compound; system; method; remark; base-10 logarithm of the unimolecular rate constant from the adsorbed state in s⁻¹ at 250 °C
SiO₂ (amorphous, 4.1 surface F per nm²); reaction F* + RuO4 → RuO4F* (bound by one of its O in the place of that F), surface cell area 1.45 nm², p = 10 Pa; transition-state theory on ωB97M-V//r2SCAN+rVV10; "r2SCAN+rVV10 missed its lab check on sticking probabilities; its electronic state is in doubt; one patch of a glass that a learned potential made; the saddle may be that of another motion; the slab has a lower form; with estimated vibrations"; -4.8
amorphous Si3N4 with 4.3 NH2 and 4.3 NH per nm²; "reaction [C2H3O2]* + RuCp2 → C5H5* + [C2H3O2]Ru(C5H5) (RuCp2 = bis(cyclopentadienyl)ruthenium) at a full inhibitor layer of acetic acid (bound by AcOH + NH2* → C2H3O2* + NH3; 4.3 per nm²), 1.16 nm² cell, gas at 10 Pa"; transition-state theory on optB88-vdW//r2SCAN+rVV10; "not checked against measurements; from a constrained structure, not a true saddle; its edge-sharing tetrahedra may be unusually reactive; one patch of a glass that a learned potential made; the slab has a lower form; with estimated vibrations"; -33.6
amorphous HfO₂ surface with an OH density of 6.7 nm⁻²; "reaction O-H* + Hf(MeCp)2Me(OMe) → O-Hf(MeCp)2Me* + MeOH (Hf(MeCp)2Me(OMe) = methoxo(methyl)bis(methylcyclopentadienyl)hafnium) at a full inhibitor layer of butylphosphonic acid (bound by BuPO3H2 + OH* → PC4H10O3* + H2O; 3.3 per nm²), less one molecule per cell,, surface cell area 1.19 nm², p = 10 Pa"; transition-state theory on HSE06-D3(BJ)//r2SCAN+rVV10; "not checked against measurements; from a constrained structure, not a true saddle; one patch of a glass that a learned potential made; with estimated vibrations"; 0.6
amorphous Al2O3 with 7.2 OH per nm²; reaction butanal → C4H7O* + H* (as an enolate), 1.11 nm² cell, gas at 10 Pa; transition-state theory on HSE06-D3(BJ)//r2SCAN+rVV10; "r2SCAN+rVV10 missed its lab check on sticking probabilities; includes a surface proton's move; one patch of a glass that a learned potential made; the slab has a lower form; with estimated vibrations"; 2.3